r²SCAN with HSE06's shift gives amorphous (SiO₂)₀.₇₄(MgO)₀.₂₁(GeO₂)₀.₀₅ (remark: a learned potential made the glass) a computed Tauc band gap of 6.07 eV and a n(633 nm) of 1.514.

r²SCAN with HSE06's shift predicts that amorphous Ga₂₇As₃₄Se₃₉ (remark: a learned potential made the glass; this method failed a lab check: Tauc gap, between like materials) has a computed Tauc band gap of 1.26 eV.

r²SCAN with HSE06's shift gives amorphous Y₀.₆₃Sc₀.₂₁Zr₀.₀₉Hf₀.₀₇O₁.₀₅₃N₀.₃₅₁ (remark: a learned potential made the glass) a computed Tauc band gap of 3.52 eV and a n(633 nm) of 2.215.

r²SCAN with HSE06's shift predicts that amorphous (SiO₂)₀.₇₁(Al₂O₃)₀.₂₉ (remark: a learned potential made the glass) has a computed Tauc band gap of 6.38 eV and a n(633 nm) of 1.546.